Formula, System, Functional, Result
third intermediate in the aqueous oxidation of the In-N bond of In(OH)2(H2O)-NH2 (a cluster model of InN) by Br2, "3 further explicit waters, etchant at 1 mol/L, multistep oxidation; at this point: with the bond whole and a new group other than water on the metal after the oxidant has split", ωB97M-V/SMD//B3LYP-D4, Wiberg bond order between the central In and the leaving N 0.26; intrinsic atomic orbital (IAO) charge on the In center 1.38 e; IAO charge on the leaving N -0.69 e; bond order (Wiberg) of the new In–Br linkage 0.79
transition state in the aqueous cleavage of the In-N bond of In(OH)2(H2O)-NH2 (a cluster model of InN) by OH⁻, "3 further explicit waters, etchant at 1 mol/L, hydrolysis; at this point: In-N breaks", ωB97M-V/SMD//B3LYP-D4, Wiberg bond order between the central In and the leaving N 0.08; intrinsic atomic orbital (IAO) charge on the In center 1.56 e; IAO charge on the leaving N -0.84 e
the intermediate in the aqueous oxidation of the In-N bond of InCl2(H2O)-NH2 (a cluster model of InN) by H2O2, "3 further explicit waters, etchant at 1 mol/L, multistep oxidation; at this point: with the bond whole and a new group other than water on the metal", ωB97M-V/SMD//B3LYP-D4, Wiberg bond order between the central In and the leaving N 0.34; intrinsic atomic orbital (IAO) charge on the In center 1.31 e; IAO charge on the leaving N -0.81 e
the second transition state in the aqueous cleavage of the In-N bond of InCl2(H2O)-NH2 (a cluster model of InN) by H3PO4, "3 further explicit waters, etchant at 1 mol/L, a path on which the metal first binds the new group; at this point: In-N breaks", ωB97M-V/SMD//B3LYP-D4, Wiberg bond order between the central In and the leaving N 0.09; intrinsic atomic orbital (IAO) charge on the In center 1.32 e; IAO charge on the leaving N -0.84 e